{"formula": "MnGe", "sg": "P6/mmm", "xc": "r²SCAN", "elastic constant C11 [GPa]": 276, "elastic constant C12 [GPa]": 87.3, "elastic constant C13 [GPa]": 48.3, "elastic constant C33 [GPa]": 238, "elastic constant C44 [GPa]": 67.2}
{"formula": "CoNiTe4", "sg": "P2/m", "xc": "r²SCAN+rVV10", "elastic constant C11 [GPa]": 44.2, "elastic constant C12 [GPa]": 29.1, "elastic constant C13 [GPa]": 30.9, "elastic constant C22 [GPa]": 131, "elastic constant C23 [GPa]": 56.1, "elastic constant C33 [GPa]": 134}
{"formula": "ZnCuSr", "sg": "P-6m2", "xc": "r²SCAN", "elastic constant C11 [GPa]": 76.1, "elastic constant C12 [GPa]": 43.7, "elastic constant C13 [GPa]": 30.6, "elastic constant C33 [GPa]": 52.4, "elastic constant C44 [GPa]": 16.0}
{"formula": "SrMg6Si2", "sg": "P4/mmm", "xc": "r²SCAN", "elastic constant C11 [GPa]": 95.3, "elastic constant C12 [GPa]": 21.0, "elastic constant C13 [GPa]": 27.4, "elastic constant C33 [GPa]": 86.6, "elastic constant C44 [GPa]": 33.5, "elastic constant C66 [GPa]": 39.4}
{"formula": "C6H8Cl4N4Pd", "sg": "P2_1/c", "xc": "r²SCAN+rVV10", "elastic constant C46 [GPa]": 5.5}
{"formula": "SiNF", "sg": "Pmn2_1", "xc": "r²SCAN+rVV10", "elastic constant C11 [GPa]": 416, "elastic constant C12 [GPa]": 17.5, "elastic constant C13 [GPa]": 97.4, "elastic constant C22 [GPa]": 50.8, "elastic constant C23 [GPa]": 30.0, "elastic constant C33 [GPa]": 286}
{"formula": "Fe8Mn3ZnO16", "sg": "R3m", "xc": "r²SCAN+U", "elastic constant C11 [GPa]": 277, "elastic constant C12 [GPa]": 131, "elastic constant C13 [GPa]": 117, "elastic constant C33 [GPa]": 291, "elastic constant C44 [GPa]": 59.2, "elastic constant C14 [GPa]": -19.4}
{"formula": "NaTiVS4", "sg": "Cm", "xc": "r²SCAN", "elastic constant C46 [GPa]": -3.6}
{"formula": "V2Co2MgO8", "sg": "C2/m", "xc": "r²SCAN+U", "elastic constant C46 [GPa]": 5.2}
{"formula": "AlYS3", "sg": "Pnma", "xc": "r²SCAN", "elastic constant C11 [GPa]": 158, "elastic constant C12 [GPa]": 68.4, "elastic constant C13 [GPa]": 64.3, "elastic constant C22 [GPa]": 137, "elastic constant C23 [GPa]": 59.0, "elastic constant C33 [GPa]": 138}
{"formula": "PtFeHf2", "sg": "P4/mmm", "xc": "r²SCAN", "elastic constant C11 [GPa]": 249, "elastic constant C12 [GPa]": 132, "elastic constant C13 [GPa]": 127, "elastic constant C33 [GPa]": 254, "elastic constant C44 [GPa]": 53.2, "elastic constant C66 [GPa]": 52.9}
{"formula": "ZnPd3Mg2", "sg": "P4/mmm", "xc": "r²SCAN", "elastic constant C11 [GPa]": 183, "elastic constant C12 [GPa]": 72.7, "elastic constant C13 [GPa]": 102, "elastic constant C33 [GPa]": 143, "elastic constant C44 [GPa]": 72.9, "elastic constant C66 [GPa]": 51.1}